{"formula": "3R-indium(II) selenide", "xc": "r2SCAN+D4", "heat of formation [eV/atom]": -0.67, "lab value": "formation enthalpy = -118 kJ/mol (rhombohedral, 298 K)"}
{"formula": "CsRbAg6Se4", "sg": "Cm, No. 8", "xc": "MS-B86bl", "remark": "doubtful: it includes the strain energy of another functional's geometry", "heat of formation [eV/atom]": -0.40}
{"formula": "Fe2Rh3Cu", "sg": "P-3m1, No. 164", "xc": "MACE-MPA-0 (machine-learned potential)", "heat of formation [eV/atom]": -0.04}
{"formula": "Sr2NiCu3Si2", "sg": "P3m1, No. 156", "xc": "r2SCAN+rVV10", "heat of formation [eV/atom]": -0.36}
{"formula": "Hf4ZrSe10", "sg": "C2/m", "xc": "PET-OMAD-S+D3(BJ) (machine-learned potential)", "heat of formation [eV/atom]": -1.31}
{"formula": "Sr2Ag6In", "sg": "P-3m1, No. 164", "xc": "PET-OMAD-S (machine-learned potential)", "heat of formation [eV/atom]": -0.20}
{"formula": "V4MnIr5", "sg": "P4/mmm, No. 123", "xc": "SevenNet-l3i5 (machine-learned potential)", "heat of formation [eV/atom]": -0.48}
{"formula": "Ta3Al2C", "sg": "P4132, No. 213", "xc": "MS-B86bl", "heat of formation [eV/atom]": -0.45}
{"formula": "NbMo2Se4Te2", "sg": "Cm", "case": "sheet, 1 layer", "xc": "PET-OMAD-S (machine-learned potential)", "remark": "doubtful: it includes the strain energy of another functional's geometry", "heat of formation [eV/atom]": -0.61}
{"formula": "TiTaNbMn3", "sg": "I4/mmm, No. 139", "xc": "r2SCAN", "remark": "doubtful: it includes the strain energy of another functional's geometry", "heat of formation [eV/atom]": -0.09}
{"formula": "Ti2WB2", "sg": "P4/mbm, No. 127", "xc": "PET-OMat-S (machine-learned potential)", "heat of formation [eV/atom]": -0.64}
{"formula": "Sc4Ti4SiGe3", "sg": "I4mm, No. 107", "xc": "r2SCAN", "heat of formation [eV/atom]": -0.79}
{"formula": "YPd2Ga", "sg": "Pnma, No. 62", "xc": "optPBE-vdW", "remark": "doubtful: it includes the strain energy of another functional's geometry", "heat of formation [eV/atom]": -0.88}
{"formula": "HfPd8Al2", "sg": "Immm, No. 71", "xc": "r2SCAN", "heat of formation [eV/atom]": -0.74}
{"formula": "CrMnIrSi", "sg": "F-43m, No. 216", "xc": "LDA", "remark": "doubtful: it includes the strain energy of another functional's geometry", "heat of formation [eV/atom]": -0.32}
{"formula": "TiTa5NiPt", "sg": "Pmm2", "xc": "AM05", "heat of formation [eV/atom]": -0.30}